Simulation summary

According to ωB97X-D3(BJ), the transition state of the gas-phase protolysis Ru(CH3)Cp(CO)2 + HBr → RuCpBr(CO)2 + CH4 (reaction step 1 of 2 on the singlet potential energy surface) has a Ru-C bond length (bond that breaks during the reaction) of 2.28 Å, a Ru-C MBO (bond broken on reaction) of 0.64, a H-Br bond length (bond that breaks during the reaction) of 1.85 Å, a H-Br MBO (bond broken on reaction) of 0.48, a distance between the Ru and Br atoms that become bonded in the reaction of 3.52 Å and a ruthenium-bromine bond order from Mayer analysis for the bond that the reaction forms of 0.10.
According to ωB97X-D3(BJ), the transition state of the gas-phase reaction Ru(C2H5)Cp(CO)2 + Si(OH)2(OSiH3)2 → Ru(OSi(OH)(OSiH3)2)Cp(CO)2 + C2H6 (singlet path, step 1 of 2; second reactant: a molecular model of a geminal silanol; surface modeled: silica) has a Ru-C bond length (bond that breaks during the reaction) of 2.37 Å, a Ru-C MBO (bond broken on reaction) of 0.51, a H-O bond length (bond that breaks during the reaction) of 1.51 Å, a H-O MBO (bond broken on reaction) of 0.19, a distance between the Ru and O atoms that become bonded in the reaction of 3.01 Å and a ruthenium-oxygen bond order from Mayer analysis for the bond that the reaction forms of 0.03.